Simulation summary

Compound; Space group; Method; Volume magnetization μ0M [T]
KYb2F7; Cmmm; r2SCAN meta-GGA; 0.14